Computed values

At the PBEsol level, the (010) surface of InScAl2O6 (P21/c) (7.7 Å film) shows a ⟨d$_{NN}$⟩ of 1.805 Å, a film thickness t from the outermost nuclear positions of 7.555 Å and a shortest interatomic distance d$_{min}$ of 1.705 Å. At the PBEsol level, PbSiGe$_{2}$(11$\bar{2}$0) (P3m1, trigonal) (10.4-Å-thick slab) shows a ⟨d$_{NN}$⟩ of 2.477 Å, a film thickness t from the outermost nuclear positions of 9.151 Å and a shortest interatomic distance d$_{min}$ of 2.357 Å. At the PBE level, TiW(010) (Cmmm, orthorhombic) (9.1-Å-thick slab) shows a ⟨d$_{NN}$⟩ of 2.688 Å, a film thickness t from the outermost nuclear positions of 6.858 Å and a shortest interatomic distance d$_{min}$ of 2.631 Å. At the PBE level, Pd$_{2}$Ga(010) (Pnma, orthorhombic) (4.1-Å-thick slab) shows a ⟨d$_{NN}$⟩ of 2.552 Å, a film thickness t from the outermost nuclear positions of 2.054 Å and a shortest interatomic distance d$_{min}$ of 2.541 Å. According to PBEsol, a (100)-cut slab of CaPd$_{2}$As$_{2}$ (≈9-Å-thick layer with the outermost As substituted by Sb, indices in the ordered crystal's lattice basis) has a ⟨d$_{NN}$⟩ of 2.604 Å, a vertical distance between the top and bottom atoms of 7.665 Å and a first-neighbor distance from a substitutional site to the film's host atoms of 2.560 Å. At the LDA level, a 2D sheet of Bi$_{2}$TaNbSe$_{8}$ shows a ⟨d$_{NN}$⟩ of 2.603 Å, a vertical distance between the top and bottom atoms of 3.194 Å, a lattice parameter along the a axis of 7.358 Å, a b lattice parameter of 13.73 Å, an average nearest-neighbor distance around Ta (CN = 6) of 2.566 Å and an average nearest-neighbor distance around Nb (CN = 6) of 2.582 Å. At the PBE level, TaV$_{4}$(110) (C2/m, monoclinic) (4.1-Å-thick slab) shows a ⟨d$_{NN}$⟩ of 2.338 Å, a film thickness t from the outermost nuclear positions of 2.797 Å and a shortest interatomic distance d$_{min}$ of 2.266 Å. According to PBEsol, GeO2 (P6422) (remark: doubtful) has a ⟨d$_{NN}$⟩ of 1.754 Å, a c of 5.941 Å and an average nearest-neighbor distance around Ge (CN = 4) of 1.754 Å. At the rVV10 level, a 2D sheet of WMoSe$_{4}$ (Pmma, orthorhombic) (layer number N = 1) shows a ⟨d$_{NN}$⟩ of 2.574 Å, a vertical distance between the top and bottom atoms of 3.393 Å, a lattice parameter along the a axis of 3.358 Å and a b lattice parameter of 5.817 Å. At the LDA level, a (110)-cut slab of CdO (thickness ~14 Å, Ni replacing the outermost Cd atoms) shows a ⟨d$_{NN}$⟩ of 2.036 Å, a vertical distance between the top and bottom atoms of 11.44 Å and a first-neighbor distance from a substitutional site to the film's host atoms of 1.811 Å. At the rev-vdW-DF2 level, a 2D sheet of CoC$_{2}$N$_{2}$S$_{2}$ (C2/m, monoclinic) (layer number N = 1) shows a ⟨d$_{NN}$⟩ of 1.406 Å, a vertical distance between the top and bottom atoms of 2.950 Å, a lattice parameter along the a axis of 3.550 Å and a b lattice parameter of 10.23 Å. According to PBEsol, InGaBi$_{2}$(001) (P$\bar{4}$m2, tetragonal) (14.4-Å-thick slab) has a ⟨d$_{NN}$⟩ of 2.999 Å, a film thickness t from the outermost nuclear positions of 13.16 Å and a shortest interatomic distance d$_{min}$ of 2.955 Å.